[r2SCAN+rVV10] silicon (001) (clean, 2x1 reconstruction), gain peak (mostly the antisymmetric deformation of CH3 bonded to Si) in the infrared difference spectrum (after less before, reacting groups only, field normal to the surface, 20 cm-1 line width) of the step SiH3CH3(g) → SiH2CH3* + H* (at the two atoms of one dimer (bare Si and bare Si)), 2.4 nm² cell (remark: the product may have lower forms): ω_harm = 1438 cm⁻¹
[r2SCAN+rVV10] alpha-cristobalite SiO₂ (101) surface carrying 4.9 × 10¹⁴ single silanols/cm², gain peak (mostly the antisymmetric C-H stretch of CH3 bonded to Si) in the infrared difference spectrum (after less before, reacting groups only, field normal to the surface, 20 cm-1 line width) of the step O-H* + SiMe2(NMe2)2 → O-SiMe2(NMe2)* + HNMe2, 1.6 nm² cell (remark: such values missed their lab check in r2SCAN+rVV10; the product may have lower forms): ω_harm = 3101 cm⁻¹